We ran r2SCAN+rVV10 on (0001)-oriented wurtzite ZnO between short-circuited oxygen-terminated IrO2(101) electrodes (8 cation planes thick, rutile IrO2 strained to fit the film, abrupt single-domain model, at the interface that the polarization points away from) (remark: not checked against measurements) and found that its areal number density of film Zn to electrode Ir contacts is 5.5 per nm², its min. contact length (film Zn to electrode Ir) is 3.10 Å and its mean contact distance between the film's zinc and the electrode's iridium atoms is 3.11 Å.